First-principles data

tantalum disulphide, 2D form, 180°-twisted bilayer, S-on-Ta stacking; LDA; work function 6.21 eV
platinum ditelluride, 2D form, 2L, θ = 0°, Te aligned over a deeper Te atom; PBE+D3(BJ); work function 4.26 eV
GeSc2Se2Te2, 2D form, bilayer, 0° twist, Se atop Ge; LDA (remark: doubtful); work function 5.25 eV
MgSiS3, 2D form; r2SCAN (remark: doubtful); work function 4.99 eV
elemental silicon, 2D form, parallel-stacked bilayer, Si on top of Si; rev-vdW-DF2; work function 4.19 eV
SnSTe, 2D form; optB86b-vdW (remark: doubtful); work function 5.63 eV
VTeSe, 2D form, two monolayers stacked with a 180° twist, selenium over hollow sites; PBE (remark: doubtful); work function 4.73 eV
GaCBr, 2D form; r2SCAN+D3(BJ); work function 5.67 eV
titanium(IV) telluride, 2D form, bilayer, 0° twist, Te atop Ti; LDA; work function 5.05 eV
GST-124, 2D form, bilayer, 0° twist, Te atop Sb; TPSS (remark: doubtful); work function 4.13 eV
iridium(IV) oxide, 2D form, 2L, θ = 0°, O aligned over a deeper O atom; PBEsol; work function 6.39 eV
SnSeTe, 2D form, parallel-stacked bilayer, Te on top of Te; PBE+D3(BJ) (remark: doubtful); work function 5.35 eV